| formula | symmetry | system | functional | mean transverse strain [%] |
|---|---|---|---|---|
| Al1 In1 O3 | R3c, no. 161 | under uniaxial strain of +0.75% in the [1-100] direction | DFT-PBEsol | -0.222 |
| ZnSn3O4 | I4mm | +2% uniaxial strain along [001] | PBE+D3(BJ) | -0.102 |
| TaNbC2 | R-3m | +1.5% uniaxial strain along [0001] | DFT-PBEsol | -0.398 |
| CrBr3 | R-3 | -1.5% uniaxial strain along [1-100] | rev-vdW-DF2 | 0.331 |